First-principles data

Crystal  Space group  Case  Theory  Result
Ca2MgAg3  P-3m1  (10-10) surface, 13.0 Å film  DFT-r2SCAN  avg. NN distance rNN 2.942 Å; extent of the slab's atomic coordinates along the surface normal 12.09 Å; separation of the closest pair of atoms 2.828 Å
Ir2Si  Pnma  (100) surface, 13.1 Å film  DFT-r2SCAN  avg. NN distance rNN 2.408 Å; extent of the slab's atomic coordinates along the surface normal 12.15 Å; separation of the closest pair of atoms 2.300 Å
AuCaSr2(010)  Pnma  10.3 Å film  DFT-r2SCAN  avg. NN distance rNN 3.106 Å; extent of the slab's atomic coordinates along the surface normal 8.773 Å; separation of the closest pair of atoms 3.027 Å
Mn2Ge  -  (10-10) thin film, about 14 Å thick, with Ni for the outermost Mn  DFT-PBEsol  avg. NN distance rNN 2.392 Å; thickness between the outermost atoms 13.17 Å; distance from a substituted site to the nearest host atom in the film 2.264 Å
PtAu2  P-3m1  (0001) surface, 14.1 Å film  DFT-r2SCAN  avg. NN distance rNN 2.851 Å; extent of the slab's atomic coordinates along the surface normal 11.85 Å; separation of the closest pair of atoms 2.851 Å
Ge3Se4  C2/m  (010) surface, 5.6 Å film  DFT-r2SCAN  avg. NN distance rNN 2.488 Å; extent of the slab's atomic coordinates along the surface normal 3.745 Å; separation of the closest pair of atoms 2.424 Å
GeSiS3  P21/c  sheet, 1 layer  r2SCAN+rVV10  avg. NN distance rNN 2.179 Å; thickness between the outermost atoms 6.835 Å; a 6.564 Å; lattice constant b 10.58 Å
Ni9Pt2Mn  -  (0001) thin film, about 12 Å thick ({111} on the underlying cubic axes), with Co for the outermost Ni  DFT-PBEsol  avg. NN distance rNN 2.483 Å; thickness between the outermost atoms 10.34 Å; distance from a substituted site to the nearest host atom in the film 2.461 Å
Sn4RhLa2(110)  Amm2  4.8 Å film  DFT-r2SCAN  avg. NN distance rNN 2.806 Å; extent of the slab's atomic coordinates along the surface normal 3.718 Å; separation of the closest pair of atoms 2.494 Å
Pt4MoW  -  (110) thin film, about 8 Å thick, with Ti for the outermost Mo  DFT-PBEsol  avg. NN distance rNN 2.664 Å; thickness between the outermost atoms 5.853 Å; distance from a substituted site to the nearest host atom in the film 2.695 Å
Sc5GeTe5  C2/m  (100) surface, 18.1 Å film  DFT-r2SCAN  avg. NN distance rNN 2.795 Å; extent of the slab's atomic coordinates along the surface normal 16.84 Å; separation of the closest pair of atoms 2.610 Å
TaBiO4(010)  Cm  5.9 Å film  DFT-HSE06  avg. NN distance rNN 1.921 Å; extent of the slab's atomic coordinates along the surface normal 4.910 Å; separation of the closest pair of atoms 1.852 Å
ZrSc2O(11-20)  P63/mmc  4.7 Å film  DFT-r2SCAN  avg. NN distance rNN 2.318 Å; extent of the slab's atomic coordinates along the surface normal 3.161 Å; separation of the closest pair of atoms 2.037 Å
InZnCa(10-10)  P-62m  12.6 Å film  DFT-r2SCAN  avg. NN distance rNN 2.949 Å; extent of the slab's atomic coordinates along the surface normal 11.50 Å; separation of the closest pair of atoms 2.796 Å
CoNi2Zn  R-3m  (10-10) surface, 3.6 Å film  DFT-r2SCAN  avg. NN distance rNN 2.393 Å; extent of the slab's atomic coordinates along the surface normal 3.524 Å; separation of the closest pair of atoms 2.356 Å
Pt2ScSi(110)  Cmcm  3.4 Å film  DFT-r2SCAN  avg. NN distance rNN 2.437 Å; extent of the slab's atomic coordinates along the surface normal 2.612 Å; separation of the closest pair of atoms 2.373 Å
AgRuSrP(100)  P4/nmm  6.0 Å film  DFT-r2SCAN  avg. NN distance rNN 2.620 Å; extent of the slab's atomic coordinates along the surface normal 4.198 Å; separation of the closest pair of atoms 2.284 Å
IrTaSr(100)  P4/nmm  4.5 Å film  DFT-r2SCAN  avg. NN distance rNN 2.649 Å; extent of the slab's atomic coordinates along the surface normal 3.122 Å; separation of the closest pair of atoms 2.405 Å
Mg4ZnSe5  I-4m2  (100) surface, 4.1 Å film  DFT-HSE06  avg. NN distance rNN 2.457 Å; extent of the slab's atomic coordinates along the surface normal 3.361 Å; separation of the closest pair of atoms 2.371 Å
NaCl-type PuAs(110)  -  12.2 Å film  DFT-PBEsol  avg. NN distance rNN 2.832 Å; extent of the slab's atomic coordinates along the surface normal 10.09 Å; separation of the closest pair of atoms 2.805 Å
Co3Ti2Y(110)  P4/mmm  8.4 Å film  DFT-r2SCAN  avg. NN distance rNN 2.473 Å; extent of the slab's atomic coordinates along the surface normal 7.386 Å; separation of the closest pair of atoms 2.316 Å
Pt4NiCu5  C2/m  (110) surface, 10.9 Å film  DFT-PBEsol  avg. NN distance rNN 2.535 Å; extent of the slab's atomic coordinates along the surface normal 9.878 Å; separation of the closest pair of atoms 2.501 Å
Zr3ScY2N6(010)  C2/m  4.9 Å film  DFT-r2SCAN  avg. NN distance rNN 2.230 Å; extent of the slab's atomic coordinates along the surface normal 3.349 Å; separation of the closest pair of atoms 2.192 Å
Pb2AlTi5(101)  I4/mcm  6.9 Å film  DFT-r2SCAN  avg. NN distance rNN 2.737 Å; extent of the slab's atomic coordinates along the surface normal 5.914 Å; separation of the closest pair of atoms 2.643 Å
Fe5Si(10-10)  P-3m1  10.2 Å film  DFT-PBEsol  avg. NN distance rNN 2.344 Å; extent of the slab's atomic coordinates along the surface normal 8.933 Å; separation of the closest pair of atoms 2.277 Å
WCuAl  P3112  (0001) surface, 6.4 Å film  DFT-r2SCAN  avg. NN distance rNN 2.593 Å; extent of the slab's atomic coordinates along the surface normal 4.650 Å; separation of the closest pair of atoms 2.485 Å
Au6SrSi(11-20)  R-3m  10.1 Å film  DFT-r2SCAN  avg. NN distance rNN 2.566 Å; extent of the slab's atomic coordinates along the surface normal 9.333 Å; separation of the closest pair of atoms 2.360 Å
GeTe  R-3m  sheet, 1 layer  r2SCAN+rVV10  avg. NN distance rNN 2.744 Å; thickness between the outermost atoms 4.806 Å; a 4.002 Å
SrAuBi  P-6m2  (11-20) surface, 11.9 Å film  DFT-r2SCAN  avg. NN distance rNN 2.949 Å; extent of the slab's atomic coordinates along the surface normal 10.35 Å; separation of the closest pair of atoms 2.724 Å
AgCaSr(001)  C2/m  14.5 Å film  DFT-r2SCAN  avg. NN distance rNN 3.100 Å; extent of the slab's atomic coordinates along the surface normal 13.35 Å; separation of the closest pair of atoms 2.921 Å
InNb4B2P(11-20)  P-6m2  4.9 Å film  DFT-r2SCAN  avg. NN distance rNN 2.316 Å; extent of the slab's atomic coordinates along the surface normal 3.694 Å; separation of the closest pair of atoms 2.134 Å
ZrYP2(11-20)  R-3m  13.3 Å film  DFT-r2SCAN  avg. NN distance rNN 2.648 Å; extent of the slab's atomic coordinates along the surface normal 11.74 Å; separation of the closest pair of atoms 2.491 Å